First-principles data

Compound & Space group & Theory & avg. m$_h$* [m0] \\
\hline
Cu$_2$CdSiTeSe$_3$ & Cm & r2SCAN+rVV10, averaged at 300 K & 0.68 \\
Bi$_6$WO$_{12}$ & R$\bar{3}$ & r2SCAN+rVV10, without spin-orbit coupling, averaged at 300 K, over all directions & 1.14 \\
ZnAl$_2$Se$_2$S$_2$ & C2 & r2SCAN, averaged at 300 K, over all directions & 1.13 \\
spinel Lu$_2$CdSe$_4$ & - & r2SCAN+rVV10, without spin-orbit coupling, averaged at 300 K, over all directions & 0.78 \\
ScO$_2$ & C2/m & r2SCAN+rVV10, averaged at 300 K & 2.53 \\
MgCdZn2Se4 & I-42m & r2SCAN+rVV10, without spin-orbit coupling, averaged at 300 K, over all directions & 0.81 \\
orthorhombic BiCrO$_3$ & - & r2SCAN+U+rVV10, without spin-orbit coupling, averaged at 300 K, over all directions & 1.27 \\
Nd$_2$O$_2$Se & P$\bar{3}$m1 & r2SCAN, averaged at 300 K, over all directions & 0.87 \\
CdGeO3 ilmenite & R-3 & r2SCAN, averaged at 300 K, over all directions & 3.03 \\
CaB$_2$C$_2$ & I4/mcm & r2SCAN, averaged at 300 K, over all directions & 0.54 \\
KNd$_2$AgS$_4$ & Cmcm & r2SCAN+rVV10, without spin-orbit coupling, averaged at 300 K, over all directions & 0.84 \\
Tl2PbCr2O8 & R-3m & r2SCAN+rVV10, without spin-orbit coupling, averaged at 300 K, over all directions & 1.92 \\